[r2SCAN+rVV10] tetragonal (P42/nmc) HfO2 with W on 12.5% of the cation sites and compensating vacancies on 6.25% of the cation sites, stress-free, one quasi-random Hf26W4O64 cell (remark: the tetragonal cell is distorted, and is tetragonal only on average): mean net Bader charge of W = 3.13 e, mean net Bader charge of Hf = 2.74 e, mean net Bader charge of O = -1.31 e
[DFT (r2SCAN)] W₂C (P3̄1m, no. 162): mean Bader charge on tungsten = 0.85 e, mean Bader charge on carbon = -1.71 e